First-principles data

DFT (r2SCAN) gives Al-substituted ZnO (P63mc, Zn-site dopant fraction 6.25%, dopant concentration 2.6×10²¹ cm⁻³) (periodic dopants in charge state q = 0, undoped lattice parameters from r2SCAN, w/o SOC) (remark: the same calculation in HSE06 missed its lab check) a computed change in the band gap (undoped host with as many electrons in jellium) of -0.057 eV, a rise of the absorption edge (undoped host with as many electrons in jellium) of 1.958 eV, an optical effective mass (undoped host with as many electrons in jellium) of 0.583 m_e and a unscreened plasma energy (undoped host with as many electrons in jellium) of 2.50 eV.
HSE06 on r²SCAN geometries gives InAs (F-43m) at a substitutional Si doping level of 6.6×10²⁰ cm⁻³ (In-site dopant fraction x = 3.7%) (ordered neutral dopants, r2SCAN+rVV10 lattice parameters of the pristine host, spin-orbit coupling neglected) (remark: this method missed its lab check) a computed change in the band gap (undoped host with as many electrons in jellium) of -0.038 eV.
TASK on r²SCAN geometries gives the 3C polytype of SiC (F-43m) with bismuth substituting for 6.25% of the silicon at a dopant density of 3.0×10²¹ cm⁻³ (periodic dopants in charge state q = 0, undoped lattice parameters from r2SCAN, w/o SOC) (remark: the same calculation in HSE06 missed its lab check) a computed change in the band gap (undoped host with as many electrons in jellium) of -0.087 eV, an optical effective mass (undoped host with as many electrons in jellium) of 0.382 m_e and a unscreened plasma energy (undoped host with as many electrons in jellium) of 3.30 eV.
TASK on r²SCAN geometries gives InGaZnO4 (R3m) with Sn on 6.25% of the In sites (7.7×10²⁰ cm⁻³) (crystal with Ga and Zn in separate layers, periodic array of neutral dopants, at the undoped r2SCAN lattice, no spin-orbit coupling) (remark: the same calculation in HSE06 missed its lab check) a computed change in the band gap (undoped host with as many electrons in jellium) of -0.023 eV, a rise of the absorption edge (undoped host with as many electrons in jellium) of 0.906 eV, an optical effective mass (undoped host with as many electrons in jellium) of 0.399 m_e and a unscreened plasma energy (undoped host with as many electrons in jellium) of 1.63 eV.
LAK on r²SCAN geometries predicts that SiGe (F-43m) with Bi on 1.56% of the Si sites (3.7×10²⁰ cm⁻³) (ordered alloy, periodic array of neutral dopants, at the undoped r2SCAN lattice, no spin-orbit coupling) (remark: the same calculation in HSE06 missed its lab check) has a computed change in the band gap (undoped host with as many electrons in jellium) of -0.001 eV, an optical effective mass (undoped host with as many electrons in jellium) of 0.338 m_e and a unscreened plasma energy (undoped host with as many electrons in jellium) of 1.22 eV.
TASK on r²SCAN geometries predicts that heavily phosphorus-doped Si3Ge (P-4m2, doping concentration 7.5 × 10²⁰ cm⁻³, 2.08% of the Si sublattice) (ordered alloy, periodic array of neutral dopants, site beside 4 Si, at the undoped r2SCAN lattice, site symmetry -42m, no spin-orbit coupling) (remark: the same calculation in HSE06 missed its lab check; another form is close in energy, and other methods may prefer it) has a computed change in the band gap (undoped host with as many electrons in jellium) of -0.025 eV.
DFT (r2SCAN) gives Si3Ge (P-4m2) with a substitutional Ga concentration of 3.8×10²⁰/cm³ (1.04% of Si lattice sites) (ordered alloy, periodic array of neutral dopants, site beside 2 Si and 2 Ge, at the undoped r2SCAN lattice, site symmetry mm2, no spin-orbit coupling) (remark: the same calculation in HSE06 missed its lab check; another form is close in energy, and other methods may prefer it) a computed change in the band gap (undoped host with as many holes in jellium) of 0.008 eV, an optical effective mass (undoped host with as many holes in jellium) of 0.324 m_e and a unscreened plasma energy (undoped host with as many holes in jellium) of 1.27 eV.
LAK on r²SCAN geometries predicts that SiGe (F-43m) with In on 0.926% of the Ge sites (2.2×10²⁰ cm⁻³) (ordered alloy, periodic array of neutral dopants, at the undoped r2SCAN lattice, no spin-orbit coupling) (remark: the same calculation in HSE06 missed its lab check) has a computed change in the band gap (undoped host with as many holes in jellium) of 0.004 eV, an optical effective mass (undoped host with as many holes in jellium) of 0.305 m_e and a unscreened plasma energy (undoped host with as many holes in jellium) of 0.991 eV.